{"compound": "Pt2Al3", "space_group": "P-3m1, #164", "system": "native Al interstitial", "method": "RPBE + defect scattering theory", "remark": "not checked against measurements", "residual resistivity in the dilute limit (averaged over directions) [μΩ cm per at.%]": 4.70}